First-principles data

Compound; Symmetry; Theory; Result
Fr2NaLaBr6; Fm-3m; r2SCAN+rVV10; energy spacing of the two uppermost valence bands 0.00 eV
Tc6PdPt; No. 187; DFT-r2SCAN; mean imaginary part of the interband dielectric function from 800 to 2500 nm 51
Sc2MgRh4In; No. 123; DFT-r2SCAN; "absorption cross section per unit volume of a small sphere in water from 400 to 700 nm 20 μm²/μm³; absorption cross section per unit volume of a small sphere in water from 700 to 1350 nm 4.9 μm²/μm³"
GaSnMoO6; No. 102; r2SCAN+U; "elastic stiffness C11 295 GPa; elastic stiffness C12 188 GPa; elastic stiffness C13 165 GPa; elastic stiffness C33 439 GPa; elastic stiffness C44 116 GPa; elastic stiffness C66 202 GPa"